Calculated properties

Calculations on tetragonal Sn₂ZrSe₆ (space group No. 139) with r2SCAN+rVV10 yield a volumetric mass density of 5.92 g/cm³, an E_compound − E_competing phases of 259 meV/atom, a cohesive energy of 3.80 eV atom⁻¹ and a DOS(EF) of 0.34 per eV per atom. With r²SCAN, we obtain for orthorhombic GaMg₂LaO₅ (space group No. 63) a cell volume per atom of 12 Å³/atom. With r2SCAN+rVV10, we obtain for ScSnSbS5 (space group C2/m) a ΔEf of -1.0 eV atom⁻¹. Calculations on orthorhombic AuSrSF (space group No. 67) with r²SCAN yield a ΔEf of -2.3 eV atom⁻¹. Calculations on the (112̄0) surface plane of rhombohedral VPd₆Se₂S₆ (space group No. 146) with r²SCAN (remark: may be polar) yield a surface energy γ of 0.7 J m⁻². With r2SCAN+rVV10, we obtain for Pd2S (space group Pmna) a cell volume per atom of 16 Å³/atom. Calculations on tetragonal TcW₄ (space group No. 139) with r²SCAN yield a cell volume per atom of 16 Å³/atom. Calculations on the (111) surface plane of pyrite-type osmium diselenide with r2SCAN+rVV10 yield a surface energy γ of 1.8 J m⁻².